Calculations on orthorhombic BaYbMgAs2 in Cmc21 with r2SCAN+rVV10 yield a nearest-neighbour bond length d(Mg–As) of 2.61 Å, a nearest-neighbour bond length d(Yb–As) of 2.91 Å and a nearest-neighbour bond length d(Ba–As) of 3.33 Å.

Calculations on orthorhombic Ca2LaCuSe4 in Cmcm with r2SCAN+rVV10 yield a single-crystal elastic constant C44 of 24.8 GPa, a single-crystal elastic constant C55 of 30.7 GPa and a single-crystal elastic constant C66 of 46.5 GPa.